First-principles data

gaseous GaI3, name: gallium triiodide / ωB97X-D3(BJ) / distance from the gallium centre to a ligand iodine atom: 2.440 Å / angle I-Ga-I: 120 degrees
gas-phase formation of Ga(CH3)2I and CH4 from Ga(CH3)3 and HI by protonolysis / ωB97X-D3(BJ) / Ga–I internuclear separation for the new bond in the first-listed product: 2.49 Å / Mayer bond order between the newly bonded Ga and I atoms in the first product: 1.03 / Hirshfeld charge q(Ga) in the first product: 0.47 e / length of the newly formed H–C bond in the second product: 1.10 Å / Mayer's bond order for the new hydrogen-carbon bond in the second-listed product: 1.00